{"compound": "CaCu2GeSi", "space_group": "I4mm", "method": "r2SCAN", "electronic DOS in a window of about ±0.2 eV centered on the Fermi energy [states/eV per atom]": 0.292, "Drude ħω_p (rms average over x, y and z) [eV]": 5.945, "ab-plane unscreened plasma frequency [eV]": 5.510, "ħω_p,c [eV]": 6.731, "orientation-averaged ρλ product [10⁻¹⁶ Ω m²]": 12.49, "ρλ perpendicular to the c-axis [10⁻¹⁶ Ω m²]": 14.37}
{"compound": "SrMgCu2Zn2", "space_group": "P-3m1", "method": "PBEsol", "electronic DOS in a window of about ±0.2 eV centered on the Fermi energy [states/eV per atom]": 0.432, "Hill shear modulus [GPa]": 30.70, "polycrystalline Young's modulus (Hill) [GPa]": 78.30, "elastic stiffness coefficient c11 [GPa]": 126.8, "elastic stiffness coefficient c12 [GPa]": 41.77, "elastic stiffness coefficient c13 [GPa]": 28.99}
{"compound": "SnGeTe3", "space_group": "R-3", "method": "TASK", "electronic DOS in a window of about ±0.2 eV centered on the Fermi energy [states/eV per atom]": 0.322}
{"compound": "Hf2ZrTaSi2", "space_group": "Fmm2", "method": "PBEsol", "electronic DOS in a window of about ±0.2 eV centered on the Fermi energy [states/eV per atom]": 0.412, "Hill shear modulus [GPa]": 113.1, "polycrystalline Young's modulus (Hill) [GPa]": 275.4, "Drude ħω_p (rms average over x, y and z) [eV]": 3.358, "orientation-averaged ρλ product [10⁻¹⁶ Ω m²]": 20.04, "Poisson's ratio (Voigt–Reuss–Hill average)": 0.218}
{"compound": "SrMgAl2", "space_group": "R3m", "method": "PBEsol", "electronic DOS in a window of about ±0.2 eV centered on the Fermi energy [states/eV per atom]": 0.669, "avg. Fermi velocity vF [10⁵ m/s]": 4.719, "Hill shear modulus [GPa]": 20.64, "polycrystalline Young's modulus (Hill) [GPa]": 51.73, "elastic stiffness coefficient c11 [GPa]": 78.95, "elastic stiffness coefficient c12 [GPa]": 31.17}
{"compound": "anti-CdI2-type Ti2O", "space_group": "P-3m1", "method": "N12", "electronic DOS in a window of about ±0.2 eV centered on the Fermi energy [states/eV per atom]": 0.390, "avg. Fermi velocity vF [10⁵ m/s]": 3.518}
{"compound": "CuAu2In", "space_group": "P4/mmm", "method": "PBEsol", "electronic DOS in a window of about ±0.2 eV centered on the Fermi energy [states/eV per atom]": 0.286, "avg. Fermi velocity vF [10⁵ m/s]": 11.55, "Hill shear modulus [GPa]": 25.48, "polycrystalline Young's modulus (Hill) [GPa]": 71.98, "elastic stiffness coefficient c11 [GPa]": 171.2, "elastic stiffness coefficient c12 [GPa]": 100.8}
{"compound": "MoPt2-type VPt2", "method": "LAK", "electronic DOS in a window of about ±0.2 eV centered on the Fermi energy [states/eV per atom]": 0.630, "avg. Fermi velocity vF [10⁵ m/s]": 5.037}
{"compound": "Ti2SiC", "space_group": "P4/mmm", "system": "[100] axis strained uniaxially by +0.5%", "method": "LDA", "electronic DOS in a window of about ±0.2 eV centered on the Fermi energy [states/eV per atom]": 0.207, "avg. Fermi velocity vF [10⁵ m/s]": 3.311, "strain energy per atom [meV atom⁻¹]": 0.227, "stress along the uniaxial loading direction (positive for tension) [GPa]": 1.131}
{"compound": "Hf3NbC2N2", "space_group": "P-6m2", "system": "in the unit cell of Hf3ZrC2N2", "method": "vdW-DF-cx", "electronic DOS in a window of about ±0.2 eV centered on the Fermi energy [states/eV per atom]": 0.248}
{"compound": "CsNaMoCl6", "space_group": "P312", "system": "+2.4% biaxial strain in the (0001) plane", "method": "TASK", "remark": "doubtful: the run may have ended in a false, metastable or unconverged electronic or spin state", "electronic DOS in a window of about ±0.2 eV centered on the Fermi energy [states/eV per atom]": 0.874, "spin polarisation of the electronic states near the Fermi level [%]": 100, "largest atomic spin magnetic moment [μ_B]": 1.921}
{"compound": "MoN", "space_group": "R3m", "method": "r²SCAN-L", "electronic DOS in a window of about ±0.2 eV centered on the Fermi energy [states/eV per atom]": 0.408, "avg. Fermi velocity vF [10⁵ m/s]": 6.096}
{"compound": "TaAl3", "space_group": "Pm-3m", "method": "GW (G0W0 from PBE)", "electronic DOS in a window of about ±0.2 eV centered on the Fermi energy [states/eV per atom]": 0.519, "avg. Fermi velocity vF [10⁵ m/s]": 5.980}
{"compound": "rutile-type WO2", "system": "+0.5% biaxial strain parallel to (100)", "method": "HSEsol+SOC", "electronic DOS in a window of about ±0.2 eV centered on the Fermi energy [states/eV per atom]": 0.171}
{"compound": "Ti2FeIr2NiAl2", "space_group": "P-4m2", "method": "PBEsol", "electronic DOS in a window of about ±0.2 eV centered on the Fermi energy [states/eV per atom]": 0.558, "Hill shear modulus [GPa]": 92.99, "polycrystalline Young's modulus (Hill) [GPa]": 244.8, "elastic stiffness coefficient c11 [GPa]": 366.4, "elastic stiffness coefficient c12 [GPa]": 116.9, "elastic stiffness coefficient c13 [GPa]": 184.1}
{"compound": "Pd3In", "space_group": "Pm-3m", "method": "vdW-DF2", "electronic DOS in a window of about ±0.2 eV centered on the Fermi energy [states/eV per atom]": 0.895}